Calculated properties

When tetragonal GaRu$_3$Ti$_2$ [P4/mmm, tetragonal] is calculated with DFT (PBEsol), the stiffness matrix element C44 is 88.69 GPa, the Poisson's ratio (Hill) is 0.296, the longitudinal wave velocity of the polycrystalline aggregate is 6.372 km s⁻¹, the shear sound speed (polycrystalline) is 3.429 km s⁻¹ and the elastic-constant Debye temperature T$_D$ is 474.4 K.

We ran PET-MAD-S 1.6 (machine-learned potential) on Pt2CuAl [I4/mmm] and found that its stiffness matrix element C44 is 90.79 GPa, its Poisson's ratio (Hill) is 0.322, its longitudinal wave velocity of the polycrystalline aggregate is 4.522 km s⁻¹, its shear sound speed (polycrystalline) is 2.318 km s⁻¹ and its elastic-constant Debye temperature T$_D$ is 322.1 K.

When rhombohedral ZnLi$_4$N$_2$ [R-3m, rhombohedral] is calculated with PET-OMat-S (machine-learned potential), the stiffness matrix element C44 is 43.39 GPa, the Poisson's ratio (Hill) is 0.220, the longitudinal wave velocity of the polycrystalline aggregate is 6.844 km s⁻¹, the shear sound speed (polycrystalline) is 4.100 km s⁻¹ and the elastic-constant Debye temperature T$_D$ is 617.2 K.

We ran MACE-MPA-0 (machine-learned potential) on tetragonal GaAu$_5$Sb [P4/mmm, tetragonal] and found that its stiffness matrix element C44 is 19.44 GPa, its Poisson's ratio (Hill) is 0.457, its longitudinal wave velocity of the polycrystalline aggregate is 2.814 km s⁻¹, its shear sound speed (polycrystalline) is 0.790 km s⁻¹ and its elastic-constant Debye temperature T$_D$ is 99.39 K.

We ran PET-OMAD-S (machine-learned potential) on Ti2Nb2CN3 [P4mm] and found that its stiffness matrix element C44 is 128.5 GPa, its Poisson's ratio (Hill) is 0.259, its longitudinal wave velocity of the polycrystalline aggregate is 8.453 km s⁻¹, its shear sound speed (polycrystalline) is 4.821 km s⁻¹ and its elastic-constant Debye temperature T$_D$ is 737.7 K.

When Rb2KPdCl6 [I4/m] is calculated with PET-MAD-S 1.6 (machine-learned potential), the stiffness matrix element C44 is 4.08 GPa, the maximum phonon frequency at Γ (simulation cell) is 329.9 cm-1, the Poisson's ratio (Hill) is 0.347, the longitudinal wave velocity of the polycrystalline aggregate is 3.238 km s⁻¹, the shear sound speed (polycrystalline) is 1.566 km s⁻¹ and the elastic-constant Debye temperature T$_D$ is 169.6 K.

When trigonal Al$_4$In$_2$P$_5$As [P3m1, trigonal] is calculated with SevenNet-0 (machine-learned potential), the stiffness matrix element C44 is 25.58 GPa, the Poisson's ratio (Hill) is 0.313, the hardness (Vickers, empirical estimate) is 4.600 GPa, the longitudinal wave velocity of the polycrystalline aggregate is 5.726 km s⁻¹, the shear sound speed (polycrystalline) is 2.988 km s⁻¹ and the elastic-constant Debye temperature T$_D$ is 349.9 K.

When Li2BaP2 [I4/mmm] is calculated with DFT (PBEsol), the stiffness matrix element C44 is 49.69 GPa, the Poisson's ratio (Hill) is 0.155, the longitudinal wave velocity of the polycrystalline aggregate is 5.330 km s⁻¹, the shear sound speed (polycrystalline) is 3.407 km s⁻¹ and the elastic-constant Debye temperature T$_D$ is 416.0 K.

When tetragonal Ca$_2$RbCsAs$_2$ [P4mm, tetragonal] is calculated with PET-OMat-S (machine-learned potential), the stiffness matrix element C44 is 6.28 GPa, the Poisson's ratio (Hill) is 0.277, the longitudinal wave velocity of the polycrystalline aggregate is 3.175 km s⁻¹, the shear sound speed (polycrystalline) is 1.765 km s⁻¹ and the elastic-constant Debye temperature T$_D$ is 175.7 K.

We ran PET-MAD-S 1.6 (machine-learned potential) on VTi3C4 [I4/mmm] and found that its stiffness matrix element C44 is 146.7 GPa, its Poisson's ratio (Hill) is 0.221, its longitudinal wave velocity of the polycrystalline aggregate is 9.635 km s⁻¹, its shear sound speed (polycrystalline) is 5.765 km s⁻¹ and its elastic-constant Debye temperature T$_D$ is 883.3 K.

When ZrW2Mo5 [I4/mmm] is calculated with PET-OMat-S (machine-learned potential), the stiffness matrix element C44 is 79.97 GPa, the Poisson's ratio (Hill) is 0.320, the longitudinal wave velocity of the polycrystalline aggregate is 5.487 km s⁻¹, the shear sound speed (polycrystalline) is 2.821 km s⁻¹ and the elastic-constant Debye temperature T$_D$ is 369.8 K.

We ran DFT (PBEsol) on cubic CuPtTiMg [F-43m, cubic] and found that its stiffness matrix element C44 is 85.69 GPa, its Drude plasma energy ħω_p averaged over directions is 3.919 eV, its orientation-averaged ρλ product is 10.76 10⁻¹⁶ Ω m², its Poisson's ratio (Hill) is 0.340, its longitudinal wave velocity of the polycrystalline aggregate is 4.787 km s⁻¹ and its shear sound speed (polycrystalline) is 2.355 km s⁻¹.